{"formula": "galena (PbS)", "case": "Cl_i center", "xc": "DD-RSH-CAM", "remark": "a lower state may be missing; this method missed its lab check", "lower limit of the stable charge states [e]": -1}
{"formula": "4H-SiC", "sg": "P63mc", "case": "nearest-neighbor Ga_Si–H_i pair, 4H polytype, charge -1, spin 1/2, on the quasi-cubic site of Si, about Cs symmetry, nucleus: Si with 4 C at 1.85 to 1.90 Å, 3.9 Å from the atom with the most spin, mean of 2 alike", "xc": "PBEsol on HSE06 geometries", "remark": "this charge is never the stable one; the isotropic part lacks core polarization", "isotropic part of the ²⁹Si hyperfine tensor [MHz]": -32.1, "anisotropic HF interaction constant b for ²⁹Si (defined by A∥ = a + 2b) [MHz]": -3.84}
{"formula": "reaction Al(C2H5)(acac)* → Al(acac)* + C2H5* on Al/Cu-terminated θ-CuAl2(101)", "case": "acac: acetylacetonate", "xc": "harmonic transition-state theory on RPBE//rev-vdW-DF2", "log10 of the forward rate constant in s⁻¹ at 200 °C": 3.6, "log10 of the forward rate constant in s⁻¹ at 300 °C": 5.2, "log10 of the forward rate constant in s⁻¹ at 400 °C": 6.4, "log10 of the reverse rate constant in s⁻¹ at 300 °C, per site at unit coverages": 9.0}
{"formula": "Zr(C2H5)I3 on aluminum-terminated D0₂₃-structured ZrAl3(110)", "xc": "optB88-vdW//rev-vdW-DF2", "remark": "the same calculation in rev-vdW-DF2 missed its lab check", "formation energy taking Zr(s), CH4(g), HI(g) and H2(g) as the reference states [eV]": -5.29}
{"formula": "MoN", "sg": "Pnma", "case": "Ge diffusion via vacancies, substituting for Mo, with an Mo vacancy partner, cell setting b < c < a, rich conditions bounded by the elemental phases or by spontaneous vacancy formation, other compounds neglected", "xc": "PBEsol on r²SCAN geometries", "remark": "the same calculation in r2SCAN missed its lab check; the perfect host can distort, which makes this less sure; a structure wasn't relaxed in its final electronic state; diffusion in real samples may be far faster", "activation energy of diffusion with equilibrium vacancies, Mo-rich [eV]": 3.33, "activation energy of diffusion with equilibrium vacancies, N-rich [eV]": 2.26}
{"formula": "amorphous In-Ga-Zn oxide (In:Ga:Zn = 3:1:1)", "case": "O atom (bonded to 2 In and 1 Ga; 3.65 Å from the defect) at interstitial H (charge -1; as H on metal; nearest metals Zn at 1.6 Å, In at 1.9 Å, In at 3.0 Å, In at 3.4 Å and In at 3.5 Å)", "xc": "r²SCAN", "remark": "such values missed their lab check; a learned potential made the glass; usually not the lowest form at this charge", "C_Q (e²qQ/h) of ¹⁷O [MHz]": 4.00, "asymmetry ηQ of the quadrupole coupling tensor": 0.88}
{"formula": "isolated Nb adatom on Al(111) at an A step (square microfacet)", "xc": "GGA-PBEsol", "remark": "the same calculation in r2SCAN+rVV10 missed its lab check on metal adatoms; the adatom is metastable, as it's lower once it enters or rearranges the surface; functionals disagree on its spin", "E_ads at the step foot (vs. free atom, negative = bound) [eV]": -6.020}
{"formula": "rutile TiO2 with 4 P for Ti and 1 Ti vacancy in 12 formula units", "case": "lowest arrangement found, stress-free, space group C2, the ideal rutile cell's axes a ≤ b", "xc": "PBEsol on r²SCAN+rVV10 geometries", "remark": "not checked against measurements; the rutile cell is partly reconstructed", "average BEC of O along a [e]": -2.42, "site-averaged b-axis Born effective charge of oxygen [e]": -2.55, "mean Z*cc(O) [e]": -2.40}
{"formula": "SiH3N(CH3)2 adsorbed on the Si-terminated Mo3Si(110) surface pre-covered by 7.4 Br nm⁻²", "case": "simulation cell of 1.35 nm² in the surface plane", "xc": "RPBE//rev-vdW-DF2", "remark": "the same calculation in rev-vdW-DF2 missed its lab check on clean surfaces; it binds differently on the clean surface", "E_ads − E_ads(clean surface), positive if weaker [eV]": 1.27}
{"formula": "Ru2Al3", "sg": "I4/mmm", "case": "He hopping between interstitial positions, at the energy maximum along the (001) in-plane migration path, He 2-fold coordinated by Al", "xc": "r²SCAN", "lower He vibrational frequency ħω normal to the jump path in a rigid host lattice [meV]": 48, "higher vibrational energy ħω of He perpendicular to the migration path (host atoms fixed) [meV]": 88}
{"formula": "subsurface interstitial O under the Si-terminated hexagonal MoSi2(10-11) surface", "case": "1.4 O atoms/nm², most stable site up to 2.15 Å deep", "xc": "rev-vdW-DF2", "remark": "a host atom moved far off its site", "maximum atomic displacement d_max in the host [angstrom]": 1.34, "deformation energy E_def of the host lattice [eV]": 1.83}
{"formula": "gaseous AsH(NMe2)", "case": "name: (dimethylamido)hydridoarsenic", "xc": "G0W0@ωB97X-D3(BJ)//ωB97X-D3(BJ)", "remark": "not checked against measurements", "binding energy of occupied level 7, counted from the highest, with levels of like energy grouped [eV]": 13.6, "binding energy of occupied level 8, counted from the highest, with levels of like energy grouped [eV]": 14.2, "binding energy of occupied level 9, counted from the highest, with levels of like energy grouped [eV]": 15.5, "binding energy of occupied level 10, counted from the highest, with levels of like energy grouped [eV]": 15.8, "binding energy of occupied level 11, counted from the highest, with levels of like energy grouped [eV]": 15.8, "binding energy of occupied level 12, counted from the highest, with levels of like energy grouped [eV]": 18.4}
{"formula": "adsorbate-free (100) surface of Si0.5Ge0.5 with p(2×2)-ordered tilted dimers", "case": "F atom (bonded to Si of the surface) of reacted WF6 (split into F5W (on Ge and Si) and F (on Si)), surface coverage 0.82 nm⁻²", "xc": "r²SCAN on r²SCAN+rVV10 geometries", "remark": "one random arrangement of the alloy; other products may be lower; less sure, as electrons probably drifted into a level that the hole pulls down", "F Bader charge (core-hole state, incl. hole charge) [e]": -0.05, "adsorbate Bader electron gain in the core-hole state (overstates charge transfer)": 0.13}
{"formula": "amorphous In-Ga-O with In:Ga = 3:1", "case": "O atom (bonded to 3 In and 1 Ga at 1.97 to 2.26 Å), sample 5, generated by quenching, no defect introduced", "xc": "r²SCAN", "remark": "such values missed their lab check; a learned potential made the glass", "C_Q (e²qQ/h) of ¹⁷O [MHz]": 1.83, "asymmetry ηQ of the quadrupole coupling tensor": 0.76}
{"formula": "amorphous In-Zn-O with In:Zn = 1:3", "case": "Zn atom (bonded to 4 O; 3.56 Å from the defect) at an O vacancy holding two H (charge +2; as one H on metal and a hydroxyl; the missing O was bonded to 1 In and 3 Zn; nearest metals In at 1.9 Å, Zn at 2.2 Å, Zn at 2.2 Å, Zn at 2.3 Å and In at 3.3 Å)", "xc": "r²SCAN", "remark": "not checked against measurements; a learned potential made the glass; without the cell's charged background, about 0.2 eV higher per unit of positive charge; with the core hole its sign may differ", "initial-state contribution to the Zn 1s binding energy shift from the average over Zn atoms in the defect-free film [eV]": 0.23, "initial-state ΔBE(Zn 1s) vs. the same atom without the defect [eV]": 0.09}
{"formula": "rhombohedral YOF", "case": "Ni_i center", "xc": "r²SCAN", "QTAIM charge of the Ni atom with the defect in the +4 charge state [e]": 1.33, "QTAIM charge of the Ni atom with the defect in the +3 charge state [e]": 1.20, "QTAIM charge of the Ni atom with the defect in the +2 charge state [e]": 1.07, "QTAIM charge of the Ni atom with the defect in the +1 charge state [e]": 0.73, "QTAIM charge of the Ni atom with the defect in the 0 charge state [e]": 0.23, "QTAIM charge of the Ni atom with the defect in the -2 charge state [e]": -0.55}
{"formula": "monoclinic ZrO2", "sg": "P21/c", "case": "Be on Zr's site, net spin 0 μB at charge 0 and 1 μB at charge -1, in a metastable form at charge 0", "xc": "HISS", "remark": "it has rearranged away from the named sites; the same atoms are lower as another defect; a lower electronic state was found; one charge is never the lowest (negative U); the host also self-traps holes; such barriers missed their lab check, and real ones can be far lower", "classical barrier for hole capture at charge state -1 (configuration-coordinate diagram) [eV]": 0.34}
{"formula": "amorphous In-Zn-O with In:Zn = 5:1", "case": "O atom (of a hydroxyl; neighbours In at 2.13 Å (which has 6 O), In at 2.29 Å (5 O), In at 2.36 Å (6 O); H at 0.968 Å; 0.97 Å from the defect) at interstitial H (charge +1; as a hydroxyl; nearest metals In at 2.5 Å, In at 2.6 Å, In at 2.7 Å, In at 2.8 Å and In at 3.2 Å)", "xc": "LAK ΔSCF on r²SCAN geometries", "remark": "a learned potential made the glass; without the cell's charged background, about 0.2 eV higher per unit of positive charge", "EB(O 1s) − ⟨EB(O 1s, defect-free film)⟩ [eV]": 1.69}
{"formula": "Co(0001) with an adatom", "case": "reaction Co* + 2 HCOOH(g) → Co(HCOO)2(g) + H2(g) at the added Co atom (originally bonded to 3 Co), lateral cell area of 1.31 nm²", "xc": "r²SCAN+rVV10", "remark": "not checked against measurements", "overall reaction energy, normalised to the number of atoms removed [eV]": 0.42}
{"formula": "gaseous Cr(CO)4(PMe3)", "case": "name: tetracarbonyl(trimethylphosphine)chromium", "xc": "B2GP-PLYP-D3(BJ)//ωB97X-D3(BJ)", "remark": "not checked against measurements; the double hybrid and the other functionals disagree; a ground state's spin is unsure; spin-contaminated; this method's vertical and adiabatic electronic energies are in an impossible order, so at least one is poor", "adiabatic ionisation potential (AIP) [eV]": 8.39}
{"formula": "an N vacancy near the interface of pseudomorphic Al0.5Ga0.5N on GaN(0001)", "case": "3.6 Å into the GaN from interface 2, the N face, (000-1), of GaN against Al0.5Ga0.5N, at a site bonded to 4 Ga", "xc": "HSE", "remark": "one site in one model; a metastable level; this method missed its lab check", "(+2/+1) charge transition level above the VBM of Al0.5Ga0.5N [eV]": 0.70, "(+2/+1) charge transition level below the CBM of Al0.5Ga0.5N [eV]": 3.45}
{"formula": "anatase TiO2", "sg": "I41/amd", "case": "Cr on Ti's site, charge +1, spin 1/2, about Cs symmetry, nucleus: Cr with 6 O at 1.63 to 2.07 Å, part of the defect and with the most spin", "xc": "PBEsol on HSE06 geometries", "Voronoi spin population of the atom [electrons]": 0.998}
{"formula": "NbN", "sg": "P-6m2", "case": "Ca_Nb center, Δμi ≤ 0 and vacancy E_f ≥ 0 as the only bounds on the rich limits, no limits from other compounds", "xc": "PBEsol on r²SCAN geometries", "remark": "not checked against measurements; a structure wasn't relaxed in its final electronic state", "Ca impurity formation energy in the Nb-rich limit, referenced to bulk Ca [eV]": 2.49, "Ca impurity formation energy in the N-rich limit, referenced to bulk Ca [eV]": -0.18}
{"formula": "clean Ge(100)-p(2×2) with buckled dimers", "case": "C atom (in C2H6In; bonded to 3 H and In; one of 2 alike) of the adsorbed product of the step InMe3 → InMe2* + Me*, surface coverage 0.78 nm⁻²", "xc": "r²SCAN on r²SCAN+rVV10 geometries", "remark": "the product may have lower forms", "Bader charge on C in the ground state [e]": -0.29, "C Bader charge (core-hole state, incl. hole charge) [e]": -1.20, "adsorbate Bader electron gain in the core-hole state (overstates charge transfer)": 0.30}
{"formula": "beta-Ga2O3", "sg": "C2/m", "case": "vanadium incorporated on the Ga sublattice, octahedral Ga position, defect charge +2, N_defect = 1 x 10^20 cm^-3, carrier scattering of phonons omitted", "xc": "HSE06 (partly with r²SCAN force constants) + T-matrix and Boltzmann transport", "remark": "the same calculation in r2SCAN missed its lab check on dopants that give free carriers; the defect's scattering is probably a little low; the change in the bonds probably reaches beyond the atoms calculated", "average inverse relaxation time for phonon-defect scattering at 1.5 THz [ns⁻¹]": 9.0, "average inverse relaxation time for phonon-defect scattering at 2 THz [ns⁻¹]": 42, "average inverse relaxation time for phonon-defect scattering at 3 THz [ns⁻¹]": 140, "average inverse relaxation time for phonon-defect scattering at 4 THz [ns⁻¹]": 91, "average inverse relaxation time for phonon-defect scattering at 6 THz [ns⁻¹]": 72}
{"formula": "the reaction CHOH* → COH* + H* on Al-terminated NiAl(100)", "xc": "harmonic transition-state theory on rev-vdW-DF2", "remark": "this method missed its lab check on barriers", "log10 of the forward rate constant in s⁻¹ at 200 °C": 0.5, "log10 of the forward rate constant in s⁻¹ at 300 °C": 2.8, "log10 of the forward rate constant in s⁻¹ at 400 °C": 4.5, "log10 of the reverse rate constant in s⁻¹ at 300 °C, per site at unit coverages": 3.7}
{"formula": "the gas-phase protolysis MoCp2Cl2 + HCl → MoCpCl3 + CpH", "xc": "PW6B95-D3(BJ)//ωB97X-D3(BJ)", "remark": "the same calculation in ωB97M-V missed its lab check on transition metals' reaction enthalpies", "ΔrH(298 K) [kJ/mol]": 61.6}
{"formula": "the aqueous cleavage of the Si-H bond of Si(OSiH3)(SiH3)2-H (a cluster model of silicon's native oxide) by F⁻ with NH4⁺", "case": "3 further explicit waters, etchant at 1 mol/L, its parts already together, associative path", "xc": "ωB97M-V/SMD//B3LYP-D4", "remark": "this method missed its lab check; no saddle was found, so a constrained structure stands in for it", "relative Gibbs energy of TS1 (Si-F formation, 25 °C, separated reactants taken as zero) [kJ/mol]": 53.8}
{"formula": "hydrolysis of the Si–N bond in the SiCN cluster model Si(CH3)2(NH2)-NHSiH3 by H2O in aqueous solution", "case": "associative mechanism, in pure water, 3 extra water molecules treated explicitly", "xc": "LC-ωPBE-D3(BJ)/SMD//B3LYP-D4", "remark": "this method missed its lab check; the change with temperature is unreliable; rough, as its top isn't a saddle; ωB97M-V's Si-N barriers are far below those from measured etch rates", "decadic logarithm of the Eyring–Polanyi rate per bond in s⁻¹ at 80 °C in neat water": -0.7, "decadic logarithm of the Eyring–Polanyi rate per bond in s⁻¹ at 160 °C in neat water": 0.1}
{"formula": "elementary step *CH3CH2OH → *CH3CHOH + *H on Rh(111) in the presence of 1.9 adsorbed MeCp per nm²", "case": "simulation cell of 1.57 nm² in the surface plane", "xc": "harmonic transition-state theory on RPBE//rev-vdW-DF2", "log10 of the reverse rate constant in s⁻¹ at 300 °C, per site at unit coverages": 9.4}
{"formula": "α-quartz SiO2", "sg": "P3221", "case": "B on Si's site next to interstitial Cu, charge 0, atom: Cu with 4 O at 2.00 to 2.41 Å and 1 B at 2.59 Å, part of the defect", "xc": "PBEsol ΔSCF on r²SCAN geometries", "remark": "such values missed their lab check, which had only other elements", "Cu 2p core-level binding energy shift relative to interstitial Cu in charge state +1 [eV]": -1.57}
{"formula": "reaction MoH2(EtCp)2* → MoH2(EtCp)* + (EtCp)* on Mo(110) precovered with 1.7 (EtCp) per nm²", "case": "simulation cell of 1.75 nm² in the surface plane", "xc": "RPBE//rev-vdW-DF2", "remark": "only an estimate, as no saddle converged", "TS energy vs. gas-phase reactant [eV]": 0.35, "change in apparent activation energy relative to the clean surface, both measured from the gas phase [eV]": 2.10}